Calculations on Cu2F5 (C2/c, No. 15) with r²SCAN shifted to the HSE06 gap yield a long-wavelength index of refraction of 2.80, a high-frequency relative permittivity of 7.83, a long-wavelength birefringence of 1.729, a birefringence at 589 nm of 2.085, an optical absorption edge at 1 μm⁻¹ (direct transitions only) of 1.16 eV and a theoretical excess of the optical onset over the energy gap of 0.00 eV.
With r²SCAN shifted to the HSE06 gap, we obtain for RbCuF4 (P21/c) a long-wavelength index of refraction of 1.83, a high-frequency relative permittivity of 3.36, a refractive index at 589 nm of 1.99, a long-wavelength birefringence of 0.209, a birefringence at 589 nm of 0.345 and a Vd of 5.8.
With r²SCAN shifted to the HSE06 gap, we obtain for Ca2AgO2(AsO4) (Cmc2_1, No. 36) a long-wavelength index of refraction of 1.93, a high-frequency relative permittivity of 3.73, a refractive index at 589 nm of 2.02, a long-wavelength birefringence of 0.354, a birefringence at 589 nm of 0.458 and a Vd of 12.
With r²SCAN shifted to the HSE06 gap, we obtain for Cd3GeSe2F6 (C2/m) a long-wavelength index of refraction of 2.01, a high-frequency relative permittivity of 4.03, a refractive index at 589 nm of 2.09, a long-wavelength birefringence of 0.163, a birefringence at 589 nm of 0.188 and a Vd of 15.
With r²SCAN shifted to the HSE06 gap, we obtain for Ac2NpO6 (Pnnm, No. 58) a long-wavelength index of refraction of 1.86, a high-frequency relative permittivity of 3.46, a refractive index at 589 nm of 1.90, a long-wavelength birefringence of 0.076, a birefringence at 589 nm of 0.080 and a Vd of 36.
With r²SCAN+rVV10 shifted to the HSE06 gap, we obtain for RbCeSe2 (R-3m, No. 166) a long-wavelength index of refraction of 2.05, a high-frequency relative permittivity of 4.22, a refractive index at 589 nm of 2.12, a long-wavelength birefringence of 0.096, a birefringence at 589 nm of 0.113 and a Vd of 23.
Calculations on MgFeSnO4 (Imma, No. 74) with r²SCAN+U shifted to the HSE06 gap yield a long-wavelength index of refraction of 1.91, a high-frequency relative permittivity of 3.63, a refractive index at 589 nm of 1.96, a long-wavelength birefringence of 0.023, a birefringence at 589 nm of 0.028 and an optical absorption edge at 1 μm⁻¹ (direct transitions only) of 3.02 eV.
With r²SCAN shifted to the HSE06 gap, we obtain for Ag2S (Cmcm, No. 63) a long-wavelength index of refraction of 2.77, a high-frequency relative permittivity of 7.66, a refractive index at 589 nm of 3.11, a long-wavelength birefringence of 0.221, a birefringence at 589 nm of 0.399 and an optical absorption edge at 1 μm⁻¹ (direct transitions only) of 2.27 eV. Experiment gives Ag2S (P21/c) a refractive index of 3.55 (at 589 nm, only one index listed).
Calculations on NaEuTiNbO6F (Imma, No. 74) with r²SCAN shifted to the HSE06 gap yield a long-wavelength index of refraction of 2.12, a high-frequency relative permittivity of 4.50, a refractive index at 589 nm of 2.24, a long-wavelength birefringence of 0.067, a birefringence at 589 nm of 0.122 and an optical absorption edge at 1 μm⁻¹ (direct transitions only) of 2.51 eV.
Calculations on CaCuScSeS2 (Cmcm, No. 63) with r²SCAN shifted to the HSE06 gap yield a long-wavelength index of refraction of 2.64, a high-frequency relative permittivity of 6.96, a refractive index at 589 nm of 2.90, a long-wavelength birefringence of 0.154, a birefringence at 589 nm of 0.221 and an optical absorption edge at 1 μm⁻¹ (direct transitions only) of 1.91 eV.
Calculations on Cs2Rb3TlBr6 (C2/m, No. 12) with r²SCAN+rVV10 shifted to the HSE06 gap yield a long-wavelength index of refraction of 1.70, a high-frequency relative permittivity of 2.88, a refractive index at 589 nm of 1.73, a long-wavelength birefringence of 0.007, a birefringence at 589 nm of 0.008 and a Vd of 28.
Calculations on NaBeBO3 (P-1, No. 2) with r²SCAN shifted to the HSE06 gap yield a long-wavelength index of refraction of 1.55, a high-frequency relative permittivity of 2.41, a refractive index at 589 nm of 1.56, a long-wavelength birefringence of 0.056, a birefringence at 589 nm of 0.058 and a Vd of 81.